Calculated properties

At the transition-state theory on r²SCAN+rVV10 level, the etch step (*O)3Si(OH) + H2O(g) → (*O)2Si(OH)2 + *OH (H2O breaking the Si-O back bond, with a neighbouring group of the surface as the proton's relay) on α-cristobalite SiO₂(101) with 4.9 NH₂ per nm² (computational cell spanning 1.63 nm² in the surface plane) (remark: this method missed its lab check on barriers; a higher saddle may lie on the way; the surface is metastable, as it has a lower form) shows a log10 of the rate of crossing the barrier in s⁻¹ (from the gas at 1 Torr, per free site, 25 °C) of -17.5, a log10 of the rate of crossing the barrier in s⁻¹ (from the gas at 1 Torr, per free site, 250 °C) of -9.2, a log10 of the rate of crossing the barrier in s⁻¹ (from the gas at 1 Torr, per free site, 600 °C) of -4.7, a log10 of the rate constant of crossing the barrier in s⁻¹ (from the adsorbed state, 25 °C) of -15.2, a log10 of the rate constant of crossing the barrier in s⁻¹ (from the adsorbed state, 250 °C) of -3.2 and a log10 of the rate constant of crossing the barrier in s⁻¹ (from the adsorbed state, 600 °C) of 3.2.